We ran PBEsol on chalcopyrite-type BeSiP<sub>2</sub> and found that its volume is 16.6 Å3/atom. When Be<sub>2</sub>Si<sub>2</sub>AsP<sub>3</sub> (Pm, No. 6) is calculated with PBEsol, the volume is 17.0 Å3/atom. We ran PBEsol on CoRh<sub>2</sub>Se<sub>6</sub> (C2/m, No. 12) and found that its volume is 17.9 Å3/atom. When Pd3C (R-3c) is calculated with PBEsol, the volume is 12.8 Å3/atom.